First-principles data

InVO4 (indium orthovanadate) (I4_1/a) was studied in B1WC, where its calculated band gap equals 3.0 eV.